{"compound": "Fe2OS", "space_group": "C2/m", "method": "DFT (PBEsol)", "ΔHf [eV per atom]": -0.54}
{"compound": "Cu7AuIn4", "space_group": "P2/m", "method": "DFT (PBEsol)", "ΔHf [eV per atom]": 0.02}
{"compound": "Ag2BiAsSnS6", "space_group": "P312", "method": "DFT (LDA)", "ΔHf [eV per atom]": -0.26}
{"compound": "K2In2IClBr2", "space_group": "P4mm", "method": "DFT (r2SCAN)", "ΔHf [eV per atom]": -1.37}
{"compound": "WTiS3Se", "space_group": "P3m1", "method": "DFT (LDA)", "remark": "doubtful: it includes the strain energy of another functional's geometry", "ΔHf [eV per atom]": -1.21}
{"compound": "Cd2YNbO6", "space_group": "Fm-3m", "method": "DFT (LDA)", "ΔHf [eV per atom]": -2.13}
{"compound": "Sc2GaAlO6", "space_group": "R3", "method": "MACE-MPA-0+D3(BJ) (machine-learned potential)", "ΔHf [eV per atom]": -3.18}
{"compound": "Fe3Co2Mn7", "space_group": "P-4m2", "method": "MACE-MPA-0 (machine-learned potential)", "ΔHf [eV per atom]": 0.00}
{"compound": "BiIn2GaS6", "space_group": "R3", "method": "BLYP", "remark": "doubtful: it includes the strain energy of another functional's geometry", "ΔHf [eV per atom]": -0.38}
{"compound": "HfSnSiGeO8", "space_group": "Cm", "method": "MACE-MPA-0 (machine-learned potential)", "ΔHf [eV per atom]": -2.42}
{"compound": "SnPtS4", "space_group": "P2/m", "method": "PET-OMat-S+D3(BJ) (machine-learned potential)", "ΔHf [eV per atom]": -0.53}
{"compound": "Mo2ReS5Se", "system": "free-standing 2D crystal", "method": "PET-OMat-S (machine-learned potential)", "ΔHf [eV per atom]": -0.70}
{"compound": "InGaPAs", "space_group": "Pmm2", "method": "PBE+D3(BJ)", "remark": "doubtful: it includes the strain energy of another functional's geometry", "ΔHf [eV per atom]": -0.24}
{"compound": "YFeGe2O7", "space_group": "C2/m", "method": "PBE+U", "ΔHf [eV per atom]": -2.49}
{"compound": "Na2La2Sn3O10", "space_group": "I4/mmm", "method": "r2SCAN+D3(BJ)", "ΔHf [eV per atom]": -2.39}
{"compound": "24R-SiC", "space_group": "R3m", "method": "DFT (PBE)", "ΔHf [eV per atom]": -0.27, "observed": "SiC (phase not stated): formation enthalpy = -65.3 kJ/mol, or -0.338 eV/atom (298 K, marked uncertain)"}